First-principles data

r²SCAN+U, with HSE06's ε∞ predicts that Ca<sub>3</sub>Mn<sub>2</sub>W<sub>2</sub>O<sub>12</sub> (P1, no. 1) has a total (electronic + ionic) dielectric constant of 25.
r2SCAN gives AcAlN<sub>2</sub> (P2<sub>1</sub>2<sub>1</sub>2<sub>1</sub>, no. 19) a total (electronic + ionic) dielectric constant of 21.
r²SCANh gives LiGaSi<sub>2</sub>As<sub>4</sub> (I-4, no. 82) a total (electronic + ionic) dielectric constant of 12.
r²SCANh predicts that Ge<sub>3</sub>Si (P-4m2, no. 115) has a total (electronic + ionic) dielectric constant of 14.
r2SCAN predicts that Sc<sub>2</sub>Si<sub>4</sub>O<sub>11</sub> (C2/c, no. 15) has a total (electronic + ionic) dielectric constant of 9.
r2SCAN predicts that LaGeTaO<sub>6</sub> (P312, no. 149) has a total (electronic + ionic) dielectric constant of 22.
r²SCANh gives ferroelectric perovskite CdTiO<sub>3</sub> (Pna2<sub>1</sub>, no. 33) a total (electronic + ionic) dielectric constant of 113. Experiment gives CdTiO3 (phase not stated) a static permittivity of 200 (293 K).
r2SCAN gives MgZnNBr (Pna2<sub>1</sub>, no. 33) a total (electronic + ionic) dielectric constant of 8.